Simulation summary

[r2SCAN] rock salt TaC: density of states within about 0.2 eV of the Fermi energy = 0.309 states/eV per atom, ⟨vF⟩ = 9.876 10⁵ m/s
[PET-OMAD-S+D3(BJ) (machine-learned potential)] NbScP2I2 [Pm]: softest optical mode frequency at q = 0 (negative if unstable) = 83.86 cm-1